Calculated properties

binary-encounter-Bethe (BEB) theory on G0W0 levels//ωB97X-D3(BJ) run on gaseous AlMe2(NHtBu), name: (tert-butylamido)dimethylaluminium (remark: not checked against measurements) finished: total electron-impact ionization cross section at 10 eV = 0.180 Å², total electron-impact ionization cross section at 12 eV = 0.895 Å², total electron-impact ionization cross section at 15 eV = 3.40 Å², total electron-impact ionization cross section at 20 eV = 9.11 Å², total electron-impact ionization cross section at 30 eV = 17.0 Å², total electron-impact ionization cross section at 50 eV = 23.1 Å²
binary-encounter-Bethe (BEB) theory on Hartree-Fock orbitals with an ωB97M-V threshold run on gaseous PH2(NHtBu), name: (tert-butylamino)phosphine (remark: not checked against measurements) finished: total electron-impact ionization cross section at 10 eV = 0.207 Å²
binary-encounter-Bethe (BEB) theory on G0W0 levels//ωB97X-D3(BJ) run on gaseous IrI2, name: iridium diiodide (remark: not checked against measurements) finished: total electron-impact ionization cross section at 10 eV = 0.184 Å², total electron-impact ionization cross section at 12 eV = 1.92 Å², total electron-impact ionization cross section at 15 eV = 5.23 Å², total electron-impact ionization cross section at 20 eV = 9.53 Å², total electron-impact ionization cross section at 30 eV = 14.4 Å², total electron-impact ionization cross section at 50 eV = 17.2 Å²
binary-encounter-Bethe (BEB) theory on G0W0 levels//ωB97X-D3(BJ) run on gaseous InCp3, name: tris(cyclopentadienyl)indium (remark: not checked against measurements) finished: total electron-impact ionization cross section at 10 eV = 1.83 Å², total electron-impact ionization cross section at 12 eV = 4.17 Å², total electron-impact ionization cross section at 15 eV = 8.93 Å², total electron-impact ionization cross section at 20 eV = 17.6 Å², total electron-impact ionization cross section at 30 eV = 30.1 Å², total electron-impact ionization cross section at 50 eV = 40.1 Å²